First-principles data

HISS predicts that a Bi–Sb defect pair (Bi_Si–Sb_Si) in Si (net spin 0 μB at charge +2 and 1 μB at charge +1) (remark: the pair isn't bound at some charges; from an extrapolated curve; such barriers missed their lab check, and real ones can be far lower) has an Eb,p (classical, CC diagram, q = +1 before capture) of 1.71 eV.
PBEsol on r2SCAN+rVV10 geometries gives a free-standing (-111) slab of monoclinic (P21/c) Hf0.5Zr0.5O2 with 6 cation layers (Hf and Zr in alternate planes, with 2 H2O taken up on each face, doped with 1 Ti for Hf per 44 Å² cell, dopants in the middle layers) (remark: not checked against measurements; sensitive to the arrangement of H; its sign can depend on which middle layer the dopants took) a dopant-induced change in the vacuum energy difference across the slab (surface with higher E_vac before doping minus the opposite surface) of 0.11 eV.
r2SCAN+rVV10 gives a free-standing (100) film of 6 cation layers cut from polar orthorhombic (Pca21) Hf0.5Zr0.5O2 (polar axis c, Hf and Zr in alternate planes, 1×2 cell, bare, doped with 1 Ce for Hf per 51 Å² cell, dopants in the outermost cation layer at the face with the lower vacuum level before doping) (remark: not checked against measurements; the doped film is only metastable; includes a lasting rearrangement of the host) a layer-resolved mean bond-vector change on doping, cation layer 1 from the higher-E_vac face of the pristine film of 0.01 angstrom, a layer-resolved mean bond-vector change on doping, cation layer 2 from the higher-E_vac face of the pristine film of 0.01 angstrom, a layer-resolved mean bond-vector change on doping, cation layer 3 from the higher-E_vac face of the pristine film of 0.01 angstrom, a layer-resolved mean bond-vector change on doping, cation layer 4 from the higher-E_vac face of the pristine film of 0.04 angstrom, a layer-resolved mean bond-vector change on doping, cation layer 5 from the higher-E_vac face of the pristine film of 0.20 angstrom and a layer-resolved mean bond-vector change on doping, cation layer 6 from the higher-E_vac face of the pristine film of 0.57 angstrom.
DD-r2SCAN gives a Pt-for-Zr substitution in monoclinic ZrO2 (net spin 1 μB at charge -1 and 0 μB at charge -2, in a metastable form at charge -2) (remark: one charge is never the lowest (negative U); such values missed their lab check) a vertical emission energy for radiative capture of an electron by the defect in charge state -1 of 0.59 eV and a vertical optical ionization energy, electron to the conduction band, initial charge state -2 of 3.04 eV.